Q: What does LAK give for one Cl atom replacing O in the W(001)/o-Hf0.5Zr0.5O2/W(001) structure (N = 7.5×10¹³ cm⁻², 2.3 Å from the electrode's outermost plane at interface 1, site with 2 Hf and 1 W bonds) (remark: one site in one model; includes a wider rearrangement of the stack; not checked against measurements)?
A: The E_f at the electrode's E_F (Cl2 and O2 molecule references) is 3.47 eV.

Q: What does DFT-PBEsol give for the band of the O-H stretch of weakly hydrogen-bonded OH bonded to Si (5 modes per cell) on α-quartz SiO2(10-10) with 7.6 vicinal silanols per nm² (cell covering 1.3 square nanometres) (remark: not checked against measurements; rough, from few k-points)?
A: The in-plane IR intensity per cell (x + y) is 3600 km/mol.

Task: estimate the r2SCAN (VASP) result for substitutional Tl on the In site at the (111) intrinsic stacking fault in cubic InP (F-43m) (charge state 0).
Answer: defect relaxation volume away from the fault, in the bulk-like region 2.1 Å3

Q: What does PBEsol ΔSCF on r2SCAN+rVV10 geometries give for a surface O atom (bonded to 3 Hf, and to Ti of the adsorbate; 1.2 Å below the adsorbate-free surface's top heavy atom) beside the adsorbed product of the step O-H* + TiCl4 → O-TiCl3* + HCl on hydroxylated monoclinic HfO2(-111) surface (2.3 terminal OH/nm², 2.3 bridging OH/nm²) (at a coverage of 0.76/nm²) (remark: its lab check passed, but had no case like this; the product may have lower forms)?
A: The O 1s BE (vs. E_vac of the adsorbate-free surface, one-point calibration to experiment) is 535.42 eV and the ΔBE(O 1s) vs. the substrate peak is 0.07 eV.

Task: estimate the transition-state theory on r2SCAN+rVV10 result for tetrakis(dimethylamido)hafnium adsorbed on a full inhibitor layer of ethanol (bound by EtOH + OH* → C2H5O* + H2O; 5.4 per nm²) on amorphous Al2O3 with 7.2 OH per 100 Å² of surface (cell footprint 1.11 nm²) (remark: not checked against measurements; one patch of a glass that a learned potential made; the slab has a lower form; with estimated vibrations).
Answer: Arrhenius activation energy of molecular desorption at 250 °C 0.70 eV, log10 A (s⁻¹), molecular desorption, 250 °C 19.1, log10(k_des/s⁻¹) for molecular desorption at 150 °C 10.7 and log10(k_des/s⁻¹) for molecular desorption at 250 °C 12.3

Q: What does ωB97M-V without VV10//ωB97X-D3(BJ) give for gaseous YMe (name: methylyttrium) (remark: not checked against measurements)?
A: The electronic contribution to the mean static polarizability is 21.1 Å3.

Task: estimate the ωB97M-V/SMD//B3LYP-D4 with 12 explicit outer waters plus a DLPNO-CCSD(T) correction found without them result for the anation of aqueous [YF(H2O)7]²⁺ by F⁻ yielding [YF2(H2O)6]⁺ + H2O (remark: the same calculation in ωB97M-V/SMD missed its lab check; the method's mean absolute error on like measurements is 2.3 log units).
Answer: log stability constant (log₁₀ K) at 25 °C 4.6

Task: estimate the RPBE//rev-vdW-DF2 result for AlI on Mo(321) (remark: the same calculation in rev-vdW-DF2 missed its lab check).
Answer: E_ads (negative if bound) -3.41 eV and formation energy relative to Al(s), HI(g) and H2(g) -3.00 eV

Q: What does DFT-r2SCAN give for cleavage along a (111) plane decorated with He interstitials in cubic Si (Fd-3m) (He areal density 1.95 nm⁻², i.e. 1 per 4 in-plane primitive cells, uncharged cell, interlayer spacing 2.36 Å at the cut) (remark: not checked against measurements; may depend on the slab's thickness; less certain, as the guest may lift the face's reconstruction)?
A: The segregation energy per He atom from the bulk to the relaxed fracture surface (negative for an embrittler) is -1.18 eV, the relative change in relaxed work of separation with respect to the pure crystal is -12.2 % and the relaxed W_sep (total for the two surfaces) is 2.66 J/m².

Q: What does B2GP-PLYP-D3(BJ)//ωB97X-D3(BJ) give for the splitting of a free NCl2 molecule into neutral NCl and Cl fragments (remark: not checked against measurements)?
A: The BDE at 0 K is 1.83 eV.

Q: What does binary-encounter-Bethe (BEB) theory on Hartree-Fock orbitals with an ωB97M-V threshold give for gaseous FeI2(CO) (name: carbonyldiiodoiron) (remark: not checked against measurements; its ionization threshold is unsure; Hartree-Fock's electronic state may differ from DFT's)?
A: The Maxwellian EII rate coefficient at kT_e = 2 eV is 8.5e-16 m³/s, the Maxwellian EII rate coefficient at kT_e = 3 eV is 6e-15 m³/s, the Maxwellian EII rate coefficient at kT_e = 5 eV is 3.2e-14 m³/s and the Maxwellian EII rate coefficient at kT_e = 10 eV is 1.4e-13 m³/s.

Q: What does r2SCAN+rVV10 give for wurtzite-type Al0.75Sc0.25N with gadolinium substituted on 8.33% of the cation sites (unstressed single-domain crystal, disorder represented by a single Al32Sc12Gd4N48 quasirandom cell) (remark: not checked against measurements)?
A: The piezoelectric coefficient e33 is 2.31 C/m², the piezoelectric coefficient e31 is -0.71 C/m², the piezoelectric coefficient e15 is -0.32 C/m² and the effective piezoelectric stress coefficient e31,f of a clamped film is -1.99 C/m².

Task: estimate the DFT (LDA) result for tetragonal (P42/nmc) ZrO2 with Al on 12.5% of the cation sites and Mo on 6.25% of the cation sites (stress-free, one quasi-random Zr26Al4Mo2O64 cell) (remark: the same calculation in r2SCAN+rVV10 missed its lab check; the tetragonal cell is distorted, and is tetragonal only on average).
Answer: average clamped static dielectric constant 30.6, lowest eigenvalue of the clamped static dielectric tensor 20.8, intermediate principal component of the static permittivity tensor (clamped) 30.9 and largest eigenvalue of the static dielectric tensor at fixed strain 40.1

Q: What does RPBE//rev-vdW-DF2 give for MoO(NH)(OH)* → MoO(NH)* + OH* on the Mo/N-terminated β-Mo2N(001) surface (remark: the program warned about an electronic state)?
A: The E_a from the adsorbed reactant is 0.50 eV.

Task: estimate the CCSD(T)//PBE0-D3(BJ) result for the gas-phase reaction Al(NMe2)3 + HF → AlF(NMe2)2 + HNMe2 (remark: not checked against measurements).
Answer: ΔrH(298 K) -101.3 kJ mol⁻¹

Task: estimate the HSE06 (relaxed in HSE06) result for oxygen vacancy in amorphous Ga2O3 (remark: a learned potential made the glass; not checked against measurements; the RPA puts such levels lower in energy).
Answer: std. dev. over samples of the +2/0 transition energy level, most stable site for each charge 0.16 eV

Q: What does ωB97X-D3(BJ) give for gaseous GaCl3(C2H4)⁻ (doublet, anion of: trichloro(ethylene)gallium)?
A: The centre-to-ligand Ga–Cl distance is 2.221 Å, the shortest Ga–C bond length (central atom to ligand) is 2.010 Å, the longest Ga–C distance from the central atom to a ligand is 2.864 Å, the smallest C2H4-Ga-Cl angle is 102 degrees, the largest C2H4-Ga-Cl angle is 128 degrees and the angle subtended at Ga by two Cl atoms is 108 degrees.

Task: estimate the ωB97X-D3(BJ) result for gaseous AlMe2(SH) (name: dimethyl(sulfanyl)aluminium).
Answer: centre-to-ligand Al–C distance 1.950 Å, distance between Al and S 2.188 Å, angle subtended at Al by two C atoms 125 degrees, smallest C–Al–S bond angle 117 degrees and largest carbon–aluminum–sulfur bond angle 119 degrees

Q: What does DFT-r2SCAN give for cubic Ag (Fm-3m) ((111)[11-2] shear loading, all other σ_ij = 0)?
A: The bond length d of the most stretched Ag–Ag pair at a shear strain of 0% is 2.903 Å, the bond length d of the most stretched Ag–Ag pair at a shear strain of 1.4% is 2.920 Å, the bond length d of the most stretched Ag–Ag pair at a shear strain of 3.5% is 2.946 Å, the bond length d of the most stretched Ag–Ag pair at a shear strain of 7% is 2.990 Å, the bond length d of the most stretched Ag–Ag pair at a shear strain of 10.5% is 3.037 Å and the bond length d of the most stretched Ag–Ag pair at a shear strain of 12.2% is 3.061 Å.

Q: What does DFT-r2SCAN give for hydrogen interstitial defect in a-Ga-Zn-O, Ga/Zn = 1/1 (charge: 0, H–Zn bonds: 1.76 Å and 1.89 Å, nearest O to H: 2.27 Å) (remark: a learned potential made the glass)?
A: The Bader charge of the hydrogen atom is -0.18 e.

Q: What does optB88-vdW//r2SCAN+rVV10 give for the reaction WOCl4 → WOCl3* + Cl* on clean TiN(100) (cell footprint 1.16 nm²) (remark: r2SCAN+rVV10 missed its lab check on barriers)?
A: The E_TS − E_IS, with the adsorbed state as initial state (IS) is 0.69 eV and the apparent activation energy relative to the separated reactants is -3.93 eV.

Task: estimate the DD-RSH-CAM result for Y substituting for Zn in rhombohedral ZnInGaO4 (R3m).
Answer: nearest-neighbour Y–O distance, charge state +1 2.12 Å and displacement of Y from the lattice site in charge state +1 0.01 Å

Q: What does r2SCAN-D4//ωB97X-D3(BJ) give for the gas-phase dissociative ionization e⁻ + CF3CF=CHF → CF3CFCH⁺ (rearranged) + F + 2 e⁻ (parent molecule: (Z)-1,2,3,3,3-pentafluoropropene)?
A: The thermochemical threshold E_th(0 K) is 12.82 eV.

Q: What does ωB97M-V//ωB97X-D3(BJ) give for gaseous TeF6 (name: tellurium hexafluoride)?
A: The energy of the optimised cation relative to the vertically ionised molecule is -1.14 eV and the negative-ion energy change on relaxing from the neutral's geometry is -1.36 eV.

Task: estimate the r2SCAN ΔSCF on r2SCAN+rVV10 geometries result for a surface Mg atom (bonded to 5 O, and to N of the adsorbate; 0.3 Å above the adsorbate-free surface's top heavy atom) beside the adsorbed product of the step SiMe3(NMe2) → SiMe3* + NMe2* on clean MgO(100) (at a coverage of 0.71/nm²) (remark: its lab check passed, but had no case like this; its calibration, in a metal, may not carry over; the product may have lower forms).
Answer: Mg 2p3/2 BE (vs. E_vac of the adsorbate-free surface, one-point calibration to experiment) 53.18 eV

Q: What does r2SCAN+rVV10 give for MeOH adsorbed on bare monoclinic ZrO2(-111) (undissociated, 0.75 molecules/nm²)?
A: The shortest bond from adsorbate O to surface Zr is 2.26 Å, the shortest H-bond donated by the adsorbate (O–H···O, H···acceptor distance) is 1.50 Å, the largest change in O–H bond distance upon adsorption is 0.078 Å, the largest change in C–O bond distance upon adsorption is 0.009 Å and the largest change in C–H bond distance upon adsorption is -0.008 Å.

Q: What does harmonic transition-state theory on RPBE//rev-vdW-DF2 give for the surface reaction CHCHCCHCH(ads) + O(ads) → CHCHCCHC(ads) + OH(ads) on Ni(111)?
A: The log10 of the forward rate constant in s⁻¹ at 200 °C, per site at unit coverages is -2.1, the log10 of the forward rate constant in s⁻¹ at 300 °C, per site at unit coverages is 0.6, the log10 of the forward rate constant in s⁻¹ at 400 °C, per site at unit coverages is 2.5 and the log10(k_rev/s⁻¹) at 300 °C, per site at unit coverages is 3.5.

Q: What does PBEsol on rescaled r2SCAN geometries give for an isolated [100] wire in vacuum, 1.5 nm in diameter, of orthorhombic NiSi (Pnma) (76-atom Ni38Si38 repeat unit, axial transport at 300 K) (remark: not checked against measurements; the k-mesh may miscount a channel)?
A: The ballistic conductance is 7.69 G₀, the Sharvin conductance per unit area is 0.339 ×10¹⁵ S/m², the ballistic conductance per unit area normalised by its bulk value is 0.518 and the conductivity relative to bulk at the same constant relaxation time is 0.341.

Task: estimate the harmonic transition-state theory on optB88-vdW//rev-vdW-DF2 result for the decomposition of chemisorbed or physisorbed CH3C(CH)CH2 to surface-bound CH2C(CH)CH2 and H on Al/Rh-terminated RhAl(110) (remark: the same calculation in rev-vdW-DF2 missed its lab check on barriers).
Answer: log10 of the forward rate coefficient in s⁻¹ at 200 °C 4.0, log10 of the forward rate coefficient in s⁻¹ at 300 °C 5.5, log10 of the forward rate coefficient in s⁻¹ at 400 °C 6.5 and log10(k_rev/s⁻¹) at 300 °C, per site at unit coverages 8.8

Task: estimate the r2SCAN+rVV10 result for Co single atom on pristine 1H-phase WSe2 monolayer, free-standing (remark: not checked against measurements).
Answer: E_b for penetration through the sheet, from the landing site 0.96 eV

Task: estimate the ωB97M-V//ωB97X-D3(BJ) result for dissociative electron capture by gaseous CH2CN to give CH2C⁻ and atomic nitrogen (parent molecule: cyanomethyl radical) (remark: not checked against measurements).
Answer: thermochemical threshold E_th(0 K) 5.95 eV

Q: What does ωB97M-V//PBE0-D3(BJ) give for the gas-phase reaction IrF6 + H2 → IrHF5 + HF (remark: not checked against measurements)?
A: The ΔrH(298 K) is -25.4 kJ mol⁻¹, the Gibbs free energy of reaction at 298 K and 1 bar is -41 kJ mol⁻¹, the Gibbs free energy of reaction at 500 K and 1 bar is -51 kJ mol⁻¹ and the Gibbs free energy of reaction at 700 K and 1 bar is -59 kJ mol⁻¹.